Calculated properties

[r2SCAN + T-matrix and Boltzmann transport] wurtzite GaN, Pt substituting for Ga, charge -1, 2 unpaired electrons, no free-carrier scattering, 1e20 defects/cm³, averaged over directions (remark: this method missed its lab check on dopants that give free carriers; the defect's scattering is probably a little low; leaves out scattering by the defect's spin or reorientation): reduction of the lattice thermal conductivity at 300 K = 73 %, added thermal resistivity at 300 K = 11 m K/kW
[r2SCAN + T-matrix and Boltzmann transport] zinc-blende AsGa, B interstitial, charge -1, no free-carrier scattering, 1e20 defects/cm³ (remark: this method missed its lab check on dopants that give free carriers; the defect's scattering is probably a little low): reduction of the lattice thermal conductivity at 300 K = 64 %, added thermal resistivity at 300 K = 41 m K/kW
[r2SCAN + T-matrix and Boltzmann transport] zinc-blende InP, As substituting for In, charge +1, 1 unpaired electron, no free-carrier scattering, 1e20 defects/cm³ (remark: this method missed its lab check on dopants that give free carriers; the defect's scattering is probably a little low; leaves out scattering by the defect's spin or reorientation): reduction of the lattice thermal conductivity at 300 K = 70 %, added thermal resistivity at 300 K = 36 m K/kW
[r2SCAN + T-matrix and Boltzmann transport] beta-Ga2O3, Zn interstitial, charge +2, no free-carrier scattering, 1e20 defects/cm³, averaged over directions (remark: this method missed its lab check on dopants that give free carriers; the defect's scattering is probably a little low; probably a little high, from the phonon mesh): reduction of the lattice thermal conductivity at 300 K = 29 %, added thermal resistivity at 300 K = 22 m K/kW
[r2SCAN + T-matrix and Boltzmann transport] AlSb (No. 216), Mo substituting for Al, charge +1, 2 unpaired electrons, no free-carrier scattering, 1e20 defects/cm³ (remark: this method missed its lab check on dopants that give free carriers; the defect's scattering is probably a little low; leaves out scattering by the defect's spin or reorientation): reduction of the lattice thermal conductivity at 300 K = 55 %, added thermal resistivity at 300 K = 19 m K/kW